monoclinic ordered Mg1.5Zn0.5IrSi (Cm, no. 8) by vdW-DF2 => density of states within about 0.4 eV of the Fermi level 0.235 states/eV per atom
Ca6AuAg (I4/mmm) by r2SCAN => density of states within about 0.4 eV of the Fermi level 0.838 states/eV per atom
rhombohedral Zr-Pt-Ni-Pd compound ZrPtNiPd3 (R3m, no. 160) by LDA => density of states within about 0.4 eV of the Fermi level 0.804 states/eV per atom
ScFeGa3 (Pm-3m), Zn substituting for Ga (10-fold site), 1 in 18 by r2SCAN+rVV10 => density of states within about 0.4 eV of the Fermi level 0.482 states/eV per atom, spin polarisation near the Fermi level -27.11 %, net spin moment of the cell 10.23 μB, largest spin moment on one atom 2.054 μB
tetragonal Ba4Ag8SnBiAs6 (I-42m, no. 121) by PBEsol (remark: doubtful) => density of states within about 0.4 eV of the Fermi level 0.311 states/eV per atom
rhombohedral Sc-Pt-Ag-Cu compound Sc4Pt2AgCu (R-3m, no. 166), neutral Sc antisite on the Pt site, 32-atom supercell by PBEsol => density of states within about 0.4 eV of the Fermi level 0.830 states/eV per atom
monoclinic GeSi3C (Cm, no. 8) by r2SCAN+SOC => density of states within about 0.4 eV of the Fermi level 0.087 states/eV per atom
tetragonal BaCu6As2 (barium copper arsenide) (P4/mmm, no. 123), P incorporated on the As sublattice, site fraction 1/8 by HSE06 => density of states within about 0.4 eV of the Fermi level 0.167 states/eV per atom
trigonal Ta3Si5C8 (P3m1, no. 156) by rMGGAC => density of states within about 0.4 eV of the Fermi level 0.273 states/eV per atom
cubic RhCo3N (rhodium cobalt nitride) (Pm-3m, no. 221), neutral vacant N site, 40-atom supercell by PBEsol => density of states within about 0.4 eV of the Fermi level 1.210 states/eV per atom, spin polarisation near the Fermi level -46.14 %, largest spin moment on one atom 1.781 μB
orthorhombic Zr2ZnSi (zirconium zinc silicide) (Amm2, no. 38), neutral vacant Zr site (next to 3 Si and 4 Zn), 28-atom supercell by r2SCAN => density of states within about 0.4 eV of the Fermi level 0.638 states/eV per atom
tetragonal Mo-Pt compound MoPt7 (I4/mmm, no. 139), neutral Pt antisite on the Mo site, 40-atom supercell by r2SCAN => density of states within about 0.4 eV of the Fermi level 1.055 states/eV per atom
orthorhombic SrAuP (strontium gold phosphide) (Pmmm, no. 47) by PBEsol => density of states within about 0.4 eV of the Fermi level 0.253 states/eV per atom
hexagonal Mg7Sb (magnesium antimonide) (P-6m2, no. 187), neutral vacant Mg site (site 3 of 3), 48-atom supercell by LDA (remark: doubtful) => density of states within about 0.4 eV of the Fermi level 0.402 states/eV per atom
orthorhombic Ni5B3 (nickel boride) (Fmmm, no. 69), Zn incorporated on the Ni sublattice (4-fold site), site fraction 1/20 by r2SCAN => density of states within about 0.4 eV of the Fermi level 0.465 states/eV per atom
tetragonal Cr-Ga compound Cr4Ga (I4/m, no. 87) by r2SCAN+rVV10 (remark: doubtful: the average over energy may be far from the value at the Fermi level itself, and can even change the other way) => density of states within about 0.4 eV of the Fermi level 0.626 states/eV per atom
La2Ir2RhHg (C2/m) by optB88-vdW => density of states within about 0.4 eV of the Fermi level 0.696 states/eV per atom
orthorhombic V-Mo-Ir compound V6Mo5Ir (Immm, no. 71) by r2SCAN+D3(BJ)+SOC => density of states within about 0.4 eV of the Fermi level 0.560 states/eV per atom
Cu3Au-type PtCu3, neutral O at an interstitial site, 32-atom supercell by optB88-vdW => density of states within about 0.4 eV of the Fermi level 0.407 states/eV per atom
PdNi6 (I4/mmm), Au substituting for Pd, 1 in 5 by rMS-RPBEl => density of states within about 0.4 eV of the Fermi level 1.174 states/eV per atom, spin polarisation near the Fermi level -69.89 %, net spin moment of the cell 22.61 μB, largest spin moment on one atom 0.779 μB
monoclinic Ba2ScP2 (barium scandium phosphide) (C2/c, no. 15), As incorporated on the P sublattice, site fraction 1/12 by r2SCAN+SOC => density of states within about 0.4 eV of the Fermi level 0.597 states/eV per atom
monoclinic ordered Hf0.2Ti0.8C (C2/m, no. 12), neutral vacant C site (next to 2 Hf and 4 Ti), 30-atom supercell by r2SCAN+SOC => density of states within about 0.4 eV of the Fermi level 0.179 states/eV per atom
orthorhombic SnSi5 (tin silicide) (Cmc21, no. 36), neutral Si antisite on the Sn site, 36-atom supercell by OFR2 => density of states within about 0.4 eV of the Fermi level 0.052 states/eV per atom
tetragonal Ca-Bi compound CaBi (P4/mmm, no. 123), neutral C at an interstitial site, 32-atom supercell by r2SCAN (remark: doubtful) => density of states within about 0.4 eV of the Fermi level 0.352 states/eV per atom